Computed values

With PBEsol, we obtain for Sn2Sb3O10 in C2/m (remark: doubtful: the average over energy may be far from the value at the Fermi level itself, and can even change the other way) a density of states within about 0.4 eV of the Fermi energy of 0.193 states/eV per atom.

With PBEsol, we obtain for a (001)-oriented surface of TaPt2 in Pnma (film thickness 8.5 Å) a density of states within about 0.2 eV of the Fermi energy of 0.509 states/eV per atom.